DFT results

Calculations on In4Se5S (space group Cm, #8) (+2.4% [010] uniaxial strain) with r²SCAN+D3(BJ) yield a longest distance from Se to its first shell of neighbours of 2.840 Å and a mean transverse strain of -0.671 %.